DFT results

crystal & symmetry & method & result \\
\hline
Nb6Mo5Co & Immm & r2SCAN meta-GGA & volume per atom 16.4 Å³/atom \\
C8H12CuN4O6V2 & P21/c & r2SCAN+rVV10 & enthalpy of formation -0.65 eV/atom \\
intermetallic CrPd$_{4}$CuGa$_{2}$ & P4/mmm, tetragonal & r2SCAN meta-GGA & spontaneous magnetization 0.46 T; spin polarization at the Fermi level 2 % \\
Rb2CeSc2Se6 & C2/m & r2SCAN+rVV10 & principal EFG component V$_{zz}$ at the Sc site 0.167 ×10²¹ V/m²; Sc-site field-gradient asymmetry parameter 0.11; Sc quadrupolar coupling constant C$_{Q}$ (absolute value) 0.890 MHz; highest nuclear quadrupole resonance frequency of scandium 0.190 MHz \\
manganese vanadium selenide (MnV$_{4}$Se$_{8}$) & F$\bar{4}$3m, cubic & r2SCAN meta-GGA & site-projected magnetic moment of Mn 4.08 Bohr magnetons; site-projected magnetic moment of V 1.64 Bohr magnetons \\
intermetallic La$_{2}$RuIn$_{3}$ & P6$_{3}$/mmc, hexagonal & r2SCAN meta-GGA & average interband ε₂ between 800 and 2500 nm 35 \\
rubidium palladium antimonide (Rb$_{2}$PdSb$_{2}$) & Cmcm, orthorhombic & r2SCAN + SOC & spin-splitting energy ΔE (VB) 0.00 meV; valence-band spin-splitting coefficient α 0.00 eV Å; conduction band spin-splitting energy 0.00 meV; CB spin-splitting coefficient α 0.00 eV Å \\
intermetallic BaZn$_{2}$Al$_{6}$ & P4/mmm, tetragonal & r2SCAN meta-GGA & g(E$_{F}$) 0.33 per eV per atom \\
intermetallic Li$_{6}$AuCd$_{5}$ & Immm, orthorhombic & r2SCAN meta-GGA & ε$_{2}$ at 0.5 eV excluding the intraband (Drude) term 54; ε$_{2}$ at 0.75 eV excluding the intraband (Drude) term 29; ε$_{2}$ at 1 eV excluding the intraband (Drude) term 25; ε$_{2}$ at 1.25 eV excluding the intraband (Drude) term 24; ε$_{2}$ at 1.5 eV excluding the intraband (Drude) term 20; ε$_{2}$ at 2 eV excluding the intraband (Drude) term 12 \\
magnesium indium vanadium oxide (MgInVO$_{4}$) & P4$_{1}$22, tetragonal & r2SCAN+U & K$_{0}$ 171 GPa \\
intermetallic Ba$_{4}$YMg$_{5}$ & P4/mmm, tetragonal & r2SCAN meta-GGA & shortest Mg–Mg distance 3.26 Å; NN Y–Mg separation 3.37 Å; NN Ba–Mg separation 3.75 Å \\
LaBiSb2 & P4/mmm & r2SCAN+rVV10 & shear elastic modulus 14.0 GPa; Young's modulus 39.1 GPa; Poisson's coefficient ν 0.39; ρ$_{calc}$ 8.45 g/cm3; modulus of hydrostatic compression 59.7 GPa; universal anisotropy index A^U 4.2 \\